We ran r2SCAN + T-matrix and Boltzmann transport on a Ti substitutional on Si in 3C-SiC (No. 216) (1 × 10²⁰ neutral defects per cubic centimeter) (remark: this method missed its lab check; may not be converged in the phonon mesh) and found that its lattice thermal conductivity at 300 K with a boundary scattering length of 20 nm is 31.1 W m-1 K-1, its lattice thermal conductivity at 300 K with a boundary scattering length of 100 nm is 71.2 W m-1 K-1 and its lattice thermal conductivity at 300 K with a boundary scattering length of 1000 nm is 133 W m-1 K-1.